Computed values

PBEsol predicts that S on the Po site (site 2 of 2) in hexagonal Cs3PoSe (space group P-6, No. 174) (1 in 6) has a substitution energy of -0.2 eV.